Formula, Space group, experiment, Method, Result
Ca6YPt3, P63mc, -, DFT (PBE), ρ 5.24 g cm⁻³; E_hull (compound itself excluded from the hull) 15 meV atom⁻¹; cohesive energy per atom 3.96 eV per atom; density of states at the Fermi level 0.51 per eV per atom
GeH2As2O8·H2O, P1, -, r2SCAN+rVV10, ρ 3.50 g cm⁻³; cohesive energy per atom 4.15 eV per atom
lithium barium fluoride, P63/mmc, "LiBaF3 (cubic, Pm-3m): density 5.237 g/cm³ (293 K, X-ray density)", r2SCAN meta-GGA, ρ 5.29 g cm⁻³; E_hull (compound itself excluded from the hull) 9 meV atom⁻¹; cohesive energy per atom 5.04 eV per atom
V2AlO4, I41/amd, -, r2SCAN+U, ρ 4.53 g cm⁻³; E_hull (compound itself excluded from the hull) -49 meV atom⁻¹
Ba2BC3N3, P-1, -, r2SCAN meta-GGA, ρ 4.15 g cm⁻³; E_hull (compound itself excluded from the hull) 241 meV atom⁻¹; cohesive energy per atom 5.86 eV per atom
Sn4Mn6ZrP2, P6/mmm, -, r2SCAN meta-GGA, ρ 6.79 g cm⁻³; E_hull (compound itself excluded from the hull) 208 meV atom⁻¹; cohesive energy per atom 3.66 eV per atom; density of states at the Fermi level 0.44 per eV per atom
Ga4IrTc, F222, -, r2SCAN meta-GGA, ρ 11.02 g cm⁻³; E_hull (compound itself excluded from the hull) -22 meV atom⁻¹; cohesive energy per atom 4.53 eV per atom
MgIn2Po4, Imma, -, r2SCAN+rVV10, ρ 7.29 g cm⁻³; E_hull (compound itself excluded from the hull) 87 meV atom⁻¹; cohesive energy per atom 2.74 eV per atom; density of states at the Fermi level 0.11 per eV per atom
BiTl3Br6, P21/c, -, DFT (PBE), ρ 5.51 g cm⁻³; E_hull (compound itself excluded from the hull) -13 meV atom⁻¹; cohesive energy per atom 2.53 eV per atom
Mn2Hf3Ta2O13, C2/m, -, DFT (PBE), ρ 7.28 g cm⁻³; cohesive energy per atom 6.98 eV per atom
perovskite IrSrO3, -, -, DFT (PBE), ρ 8.65 g cm⁻³; E_hull (compound itself excluded from the hull) 48 meV atom⁻¹; cohesive energy per atom 5.24 eV per atom; density of states at the Fermi level 0.76 per eV per atom
FeMnS2, P-4m2, -, r2SCAN meta-GGA, ρ 3.61 g cm⁻³; E_hull (compound itself excluded from the hull) 30 meV atom⁻¹; cohesive energy per atom 4.25 eV per atom
NaLiTa2O6, Pmn21, -, r2SCAN meta-GGA, ρ 7.17 g cm⁻³; E_hull (compound itself excluded from the hull) 20 meV atom⁻¹; cohesive energy per atom 6.46 eV per atom
NaMgBi, P4/nmm, -, r2SCAN+rVV10, ρ 4.99 g cm⁻³; E_hull (compound itself excluded from the hull) -96 meV atom⁻¹; cohesive energy per atom 2.35 eV per atom
PtIr5Sc2, P4/mmm, -, r2SCAN meta-GGA, ρ 17.08 g cm⁻³; E_hull (compound itself excluded from the hull) 8 meV atom⁻¹; cohesive energy per atom 6.90 eV per atom; density of states at the Fermi level 0.99 per eV per atom
OsTh2Si3, Imm2, -, r2SCAN meta-GGA, ρ 9.87 g cm⁻³; E_hull (compound itself excluded from the hull) 20 meV atom⁻¹; cohesive energy per atom 6.41 eV per atom; density of states at the Fermi level 0.47 per eV per atom